Simulation summary

Compound  Space group  Case  Method  Adsorption energy of O by HSE06 [eV]  Adsorption energy of S by HSE06 [eV]  Adsorption energy of O less that of S by HSE06 [eV]
GeSbSe  C2/m  (100) face  the study of adsorption in HSE06 (starting from r²SCAN+rVV10's structures)  1.22  1.10  0.12
Mg$_{2}$HgTe$_{3}$  Cc  (010) face  the study of adsorption in HSE06 (starting from r²SCAN+rVV10's structures)  0.96  0.33  0.63